| Crystal | Case | Theory | Remark | Result |
|---|---|---|---|---|
| O atom adsorbed on the surface of a freestanding 1T-SnS$_2$ monolayer | - | HSE06 hybrid DFT | the same atoms are lower as another defect; not checked against measurements | binding energy of the free neutral atom to the sheet (positive if bound) 3.29 eV |
| amorphous Ga-Zn oxide (Ga:Zn = 1:1) | O atom (neighbours Ga at 1.80 Å (which has 4 O), Ga at 1.86 Å (3 O), Zn at 2.03 Å (5 O); 3.07 Å from the defect) at an O vacancy (charge +1; the missing O was bonded to 2 Ga and 1 Zn; nearest metals Ga at 1.7 Å, Ga at 2.9 Å, Zn at 3.0 Å, Ga at 3.0 Å and Ga at 3.7 Å) | LAK on r2SCAN geometries | a learned potential made the glass; this form is never the stable one in HSE06 | s-like net spin within the atom's PAW radius 0.006 electrons; p component of the local spin magnetization in the PAW sphere 0.049 electrons |